Simulation summary

## reaction SiH₂Cl₂* → SiH₂Cl* + Cl* on Si-terminated PtSi(011) (axes b < a < c) precovered with 15.8 Si per nm², surface cell area 1.58 nm²
r2SCAN+rVV10//rev-vdW-DF2 results
remark: the same calculation in rev-vdW-DF2 missed its lab check on clean surfaces' barriers; the search may have missed a lower arrangement of the layer
activation barrier relative to the adsorbed reactant: 0.60 eV
transition-state energy referenced to the vapor-phase reactant: 0.17 eV

## CH₃CH(CH₃)OH* → CH₃C(CH₃)OH* + H* on Ru(0001) with 2.9 trimethylenemethane units per nm² preadsorbed, 1.02 nm² cell, tmm: trimethylenemethane
optB88-vdW//rev-vdW-DF2 results
remark: the same calculation in rev-vdW-DF2 missed its lab check on clean surfaces' barriers
activation barrier relative to the adsorbed reactant: 1.56 eV
transition-state energy referenced to the vapor-phase reactant: 1.10 eV

## the reaction Ni(CH2CHCH2)(Cp)* → Ni(CH2CHCH)(Cp)* + H* on Ni/Si-terminated NiSi(010) (axes b < a < c)
r2SCAN+rVV10//rev-vdW-DF2 results
remark: the same calculation in rev-vdW-DF2 missed its lab check
activation barrier relative to the adsorbed reactant: 0.96 eV
transition-state energy referenced to the vapor-phase reactant: -2.14 eV

## CH₃C(O)CHC(CH₂)O loss from adsorbed Co(CH₃C(O)CHC(CH₂)O)(acac)2 to give Co(acac)2* + CH₃C(O)CHC(CH₂)O* on Co(0001), acac: acetylacetonate
optB88-vdW//rev-vdW-DF2 results
remark: the same calculation in rev-vdW-DF2 missed its lab check; close to its periodic image, so may depend on the cell's size; only an estimate, as no saddle converged
activation barrier relative to the adsorbed reactant: 1.20 eV

## the reaction CH3CH* → CH3C* + H* on Rh(100)
optB88-vdW//rev-vdW-DF2 results
remark: the same calculation in rev-vdW-DF2 missed its lab check
activation barrier relative to the adsorbed reactant: 0.08 eV

## the reaction CHCHCC* → C2H2* + C2* on Si/Ti-terminated C54-TiSi2(131) (axes a < b < c)
r2SCAN+rVV10//rev-vdW-DF2 results
remark: the same calculation in rev-vdW-DF2 missed its lab check
activation barrier relative to the adsorbed reactant: 1.83 eV

## reaction cyclo[C(CH2CH3)CH2CH2CHCH]* → EtCpH* + H* on Al-terminated NiAl(100), EtCpH: 1-ethylcyclopentadiene
RPBE//rev-vdW-DF2 results
remark: the barrier may be too low, as DFT didn't follow the whole path
activation barrier relative to the adsorbed reactant: 0.91 eV

## the reaction Hf(cyclo[CCHCHCHCH])Cp(NH)* → Hf(cyclo[CCHCHCHCH])(NH)* + (Cp)* on Hf/N-terminated HfN(100)
RPBE//rev-vdW-DF2 results
activation barrier relative to the adsorbed reactant: 0.94 eV

## the reaction Mo(CH2CHCHCH2)3* → Mo(CH2CHCHCH2)2* + CH2CHCHCH2* on Mo(110) precovered with 11.4 O per nm², 1.75 nm² cell
optB88-vdW//rev-vdW-DF2 results
remark: the same calculation in rev-vdW-DF2 missed its lab check on clean surfaces' barriers; the layer has a lower arrangement that the search missed; the barrier may be far too high, as the path may not begin at the reactant's lowest pose; the layer rearranges into a higher form than its reference, and a lower one may exist; only an estimate, as no saddle converged
activation barrier relative to the adsorbed reactant: 2.04 eV

## HF(ads) → F(ads) + H(ads) on RuAl(100) (Al termination) with 14.9 F nm⁻² preadsorbed, surface cell area 1.07 nm²
r2SCAN+rVV10//rev-vdW-DF2 results
remark: the same calculation in rev-vdW-DF2 missed its lab check on clean surfaces' barriers; the surface itself rearranges; the layer rearranges into a higher form than its reference, and a lower one may exist
activation barrier relative to the adsorbed reactant: 0.56 eV
transition-state energy relative to the separately adsorbed products: 1.76 eV
transition-state energy referenced to the vapor-phase reactant: 0.19 eV

## the reaction Al(N(CH3)2)2Cl* → Al(N(CH3)2)2* + Cl* on Al-terminated D023-ZrAl3(110)
RPBE//rev-vdW-DF2 results
activation barrier relative to the adsorbed reactant: 0.24 eV
transition-state energy referenced to the vapor-phase reactant: -1.27 eV

## reaction IrCp(CO)2* → IrCp(CO)* + CO* on Ir(111) precovered with 5.6 NH per nm², surface cell area 1.61 nm²
rev-vdW-DF2 results
remark: this method missed its lab check on clean surfaces' barriers; the layer rearranges into a lower form than its reference; the layer has a lower arrangement that the search missed; counts from the reactant's rearranged layer; the top may be too high, as its layer is in a higher form than the reactant's; the search may have missed a lower arrangement of the layer
activation barrier relative to the adsorbed reactant: 0.60 eV